tetragonal Pd$_4$Fe$_7$PtCo$_4$Ni$_4$ in I4mm / PET-OMat-S (machine-learned potential) / G$_{VRH}$: 44.68 GPa / Young's modulus E in the Hill approximation: 123.1 GPa / maximum phonon frequency at Γ (simulation cell): 292.1 cm-1 / ΔE$_{mix}$ vs. P4mm PdFe$_2$CoNi and P4mm PdPt$_2$CoNi: -15.91 meV per atom / Poisson's ratio (Hill): 0.378 / v$_L$ (polycrystal): 4.802 km/s
cubic tungsten mononitride (WN) in Pm$\bar{3}$m, (110) facet, 6.7 Å thick film / r2SCAN / calculated energy band gap: 0.00 eV
monoclinic W$_5$Mo(100) slab in C2/m, 4.7 Å thick film / EAM (force field) / surface energy γ: 3.07 J m-2
monoclinic Cu$_2$HgSiS$_3$Se in Cm / HSE12s+SOC / calculated smallest valence-to-conduction band gap at the same k-point: 1.647 eV / directionally averaged hole effective mass (harmonic mean): 0.416 m0
monoclinic InGa$_7$Se$_4$S$_4$ in Pm, Bi on the Se site (Bi$_\text{Se}$) (site 3 of 4), 1/8 substitution / rVV10 / substitutional energy: 2.04 eV
hexagonal LaCu$_3$Ge$_2$ in P6$_3$/mmc, Ga on the Ge site (Ga$_\text{Ge}$), 1/12 substitution / PBEsol / substitutional energy: 0.14 eV
chalcopyrite AIS, vanadium on the In site, 1/10 substitution / PBEsol / net spin magnetisation per cell: 1.926 μB / max. atomic spin moment m$_s$: 1.544 μB
tetragonal EuCo$_2$P$_2$ in I4/mmm / PBEsol / V/N: 14.0 Å³/atom